## Ca35PtN12Te18 in P1, (110) surface
r2SCAN+rVV10 results
surface energy: 0.7 J/m2

## Sc3CrO6 in R-3
HSE06 results
theoretical least direct gap: 4.79 eV

## CaBe<sub>8</sub>Cd<sub>7</sub>Ge<sub>16</sub>P<sub>32</sub> in I-4
r2SCANh results
formation energy: -0.2 eV/atom

## Ag2CdSnSeS3 in Cm
the study of doping limits (r2SCAN+rVV10, against HSE06's band edges) results
n-type doping limit below the conduction-band bottom: 0.08 eV
p-type doping limit above the valence-band top: 0.37 eV

## CaCu<sub>32</sub>Hg<sub>15</sub>O<sub>64</sub> in I-4
r2SCAN+U results
density: 8.18 g/cm³
energy above competing phases: 58 meV/atom

## NaBeSb in P6<sub>3</sub>/mmc, (0001) slab
r²SCAN results
remark: may be polar
surface energy: 0.8 J/m2

## Hf<sub>3</sub>CuO in Cmcm, (023) slab
r2SCAN+rVV10 results
work function: 4.0 eV

## Ta<sub>2</sub>V<sub>3</sub>Si<sub>3</sub> in I4cm, (101) slab
r²SCAN results
surface energy: 2.8 J/m2

## TaWSe4 in P-6m2
r2SCAN+D4 results
remark: the magnetic order is undecided
largest atomic moment: 0.35 μB
magnetisation: 0.06 T
size of the spin polarisation at Fermi level: 31 %
lead of parallel spins over the best other order: 0.0 meV per magnetic atom

## In<sub>2</sub>AlN<sub>3</sub> in Cmc2<sub>1</sub>, interstitial H atom
r²SCAN results
remark: may include the filling of a band
binding energy of one added H atom: -1.46 eV

## LaMoO<sub>5</sub> in P2<sub>1</sub>/c, (110) slab
r²SCAN results
remark: may be polar
surface energy: 0.6 J/m2

## ZrFe<sub>2</sub>P<sub>2</sub> in I4/mmm
r²SCAN results
bulk modulus: 203 GPa